We ran r²SCAN on Bi1 Zr8(001) (I4/mmm, no. 139) (8.4 Å film) and found that its DOS within ~0.2 eV of EF is 1.383 states/eV per atom.
When Cu2 Ni1 Si1 (I4̄m2, no. 119) is calculated with r²SCAN+rVV10, the DOS within ~0.2 eV of EF is 0.395 states/eV per atom and the Fermi velocity averaged over the Fermi surface is 7.357 10⁵ m/s.
When In2 Pd1(111) (Fm3̄m, no. 225) (11.0 Å film) is calculated with LDA (remark: doubtful), the DOS within ~0.2 eV of EF is 0.604 states/eV per atom.
When Si1 Te1 (R3̄m, no. 166) is calculated with rVV10, the DOS within ~0.2 eV of EF is 0.121 states/eV per atom.
When the (110) surface of MnCo2Ga8 (Cmmm) (12.8 Å film) is calculated with HSE06, the DOS within ~0.2 eV of EF is 0.314 states/eV per atom, the degree of spin polarisation around EF is 15.70 % and the highest spin moment of any atom is 3.381 μ_B.
When Ir2 Sn1 Sr2(010) (C2/c, no. 15) (9.1 Å film) is calculated with r²SCAN, the DOS within ~0.2 eV of EF is 0.527 states/eV per atom.
We ran r²SCAN-L on Pd2 Ti1 Zr1(110) (P4/mmm, no. 123) (10.8 Å film) and found that its DOS within ~0.2 eV of EF is 1.051 states/eV per atom.
We ran HSE06 on Hf1 N2 Sc1 (P4/mmm, no. 123) and found that its DOS within ~0.2 eV of EF is 0.178 states/eV per atom and its Fermi velocity averaged over the Fermi surface is 10.76 10⁵ m/s.
We ran r²SCAN on In4 Mn1 Rh5(101) (P4/mmm, no. 123) (12.4 Å film) and found that its DOS within ~0.2 eV of EF is 0.424 states/eV per atom, its degree of spin polarisation around EF is 11.32 % and its highest spin moment of any atom is 4.112 μ_B.
When Co3 Ti4 W1(110) (P4/mmm, no. 123) (10.7 Å film) is calculated with r²SCAN, the DOS within ~0.2 eV of EF is 0.861 states/eV per atom.
When Cu1 Ge2 Hf1(101) (P4/nmm, no. 129) (6.9 Å film) is calculated with r²SCAN, the DOS within ~0.2 eV of EF is 0.562 states/eV per atom.
We ran LDA on Ag5Sn (Cmmm) and found that its DOS within ~0.2 eV of EF is 0.296 states/eV per atom.